Simulation summary

Calculations on C₂H₇CuNO₆P₂ (P2₁/c) with r2SCAN+rVV10 yield a mean Bader charge (N) of -1.08 e, a mean Bader charge (H) of 0.31 e, a mean Bader charge (Cu) of 1.24 e, a mean Bader charge (C) of -0.35 e, a mean Bader charge (P) of 3.66 e and a mean Bader charge (O) of -1.49 e.
With r2SCAN shifted to the HSE06 gap, we obtain for Ta₂FeNiSn₂ (I-42d) a refractive index at 589 nm (across c) of 6.89 and a refractive index at 589 nm (along c) of 6.73.
Calculations on Rb4PbO4 (P-1) with r2SCAN shifted to the HSE06 gap yield an onset of direct absorption at 1 per μm of 3.25 eV, a calculated onset above band gap of 0.12 eV, an onset of direct absorption at 10 per μm of 3.64 eV, a direct absorption at 589 nm of 0.00 per μm and an efficiency of an ideal solar cell 0.5 μm thick by direct absorption of 2.4 %.
With r2SCAN+rVV10, we obtain for W₃MoTe₂Se₂S₄ (P3m1) a mean Bader basin volume (W) of 14.4 Å³, a mean Bader basin volume (Mo) of 13.0 Å³, a mean Bader basin volume (Te) of 26.7 Å³, a mean Bader basin volume (Se) of 23.7 Å³ and a mean Bader basin volume (S) of 22.1 Å³.
When CsHSO4 (P21/c) is measured, the formation enthalpy is -1158.1 kJ/mol (298 K). With r²SCAN, we obtain for monoclinic CsHSO₄ a formation energy of -1.68 eV per atom.
With r2SCAN shifted to the HSE06 gap, we obtain for ScOF (Pnma) a refractive index at long wavelengths of 1.83, an electronic permittivity of 3.35, a refractive index at 589 nm of 1.85, a birefringence at long wavelengths of 0.051, a birefringence at 589 nm of 0.055 and a Abbe number of 50.
Calculations on Ti₂P (I4/mmm) with r²SCAN yield a reflectance (450 nm) of 44 %, a reflectance (550 nm) of 51 %, a reflectance (633 nm) of 58 % and a reflectance (650 nm) of 59 %.
Calculations on CaCo₆As₄ (P-6m2) with r²SCAN yield a states at the Fermi level of 0.47 per eV per atom.
With r²SCAN, we obtain for ScPdSb (P6₃mc) a states at the Fermi level per eV per atom of its element (Sc 3d) of 0.23, a states at the Fermi level per eV per atom of its element (Pd 4d) of 0.047, a states at the Fermi level per eV per atom of its element (Sb 5s) of 0.003 and a states at the Fermi level per eV per atom of its element (Sb 5p) of 0.044.
Calculations on NbV₂WMo₅ (Cmc2₁) with r²SCAN yield a plasma frequency of 6.22 eV, a rms Fermi velocity of 6.81 ×10⁵ m/s, a resistivity times mean free path of 9.30 ×10⁻¹⁶ Ω m², a lowest plasma frequency of 5.84 eV, a highest plasma frequency of 6.80 eV and a resistivity times mean free path along best axis of 7.92 ×10⁻¹⁶ Ω m².
With r2SCAN+rVV10, we obtain for InSbS₂ (R-3m) a field gradient Vzz (In) of -0.45 ×10²¹ V/m², a field gradient's asymmetry (In) of 0.00, a quadrupole coupling size (In) of 8.48 MHz, a highest NQR line (In) of 1.41 MHz, a field gradient Vzz (Sb) of 26.4 ×10²¹ V/m² and a field gradient's asymmetry (Sb) of 0.00.
Calculations on Pd2Pt6Al (P42/mnm) with r²SCAN yield a permittivity at 633 nm (ε1) of -17 and a permittivity at 633 nm (ε2) of 21.
Calculations on SnI₂ (C2/m) with r2SCAN+rVV10 shifted to the HSE06 gap yield a calculated onset above band gap of 0.24 eV, an onset of direct absorption at 10 per μm of 2.73 eV, a direct absorption at 589 nm of 0.00 per μm and an efficiency of an ideal solar cell 0.5 μm thick by direct absorption of 12.4 %.
Calculations on C₁₁H₁₃ON₄Cl (P1) with r2SCAN+rVV10 yield a formation energy of -0.09 eV per atom.
With r²SCAN, we obtain for Ti3Co2Pd (P4/mmm) a nearest neighbours (Ti–Co) of 2.57 Å and a nearest neighbours (Ti–Pd) of 2.76 Å.
With r²SCAN, we obtain for Mg₂ZrCu (P4mm) a mean interband ε2 from 800 to 2500 nm of 24.
With r²SCAN, we obtain for Ba₄CuSb₃O₁₂ (Im-3m) a field gradient's asymmetry (Sb) of 0.00, a quadrupole coupling size (Sb) of 321 MHz and a highest NQR line (Sb) of 96.2 MHz.
With r²SCAN, we obtain for MoNi₃Pt₁₂ (P4/mmm) a states at the Fermi level of 1.04 per eV per atom.
Calculations on Mg2RuGa3 (P63/mmc) with r²SCAN yield a mean Bader charge (Mg) of 1.59 e, a mean Bader charge (Ru) of -1.69 e and a mean Bader charge (Ga) of -0.50 e.
Calculations on LaAg2GaSn (P4/nmm) with r²SCAN yield a width of hyperbolic range of 0.00 eV and a mean interband ε2 from 800 to 2500 nm of 28.
With r²SCAN, we obtain for TaNiAl (Imma) a states at the Fermi level per eV per atom of its element (Ta 5d) of 1.01, a states at the Fermi level per eV per atom of its element (Ni 3d) of 0.57 and a states at the Fermi level per eV per atom of its element (Al 3p) of 0.16.
Calculations on MgPtZn11 (C2/m) with r²SCAN yield a field gradient Vzz (Mg) of -0.40 ×10²¹ V/m², a field gradient's asymmetry (Mg) of 0.99, a quadrupole coupling size (Mg) of 1.93 MHz and a highest NQR line (Mg) of 0.512 MHz.
With r²SCAN, we obtain for LaPd₄Cu₂Al (R-3m) an electrons per atom (filled shells, La 5d) of 2.0, a band centre from the Fermi level (filled shells, La 5d) of -2.57 eV, an electrons per atom (filled shells, La 4f) of 0.2, a band centre from the Fermi level (filled shells, La 4f) of -2.30 eV, an electrons per atom (filled shells, Pd 4d) of 9.4 and a band centre from the Fermi level (filled shells, Pd 4d) of -3.43 eV.
Calculations on cubic CsLiMoO₄ with r²SCAN yield a distance to the next valence band of 0.00 eV.